Calculated properties

When 1T-Sc₂CCl₂ (space group P3̄m1) is calculated with r2SCAN+rVV10, the bulk modulus is 49 GPa.